{"formula": "ZrSnS4", "sg": "Imma", "case": "(110) surface, 10.3 Å film", "xc": "LDA", "remark": "doubtful: it includes the strain energy of another functional's geometry", "surface energy [J/m²]": 0.5}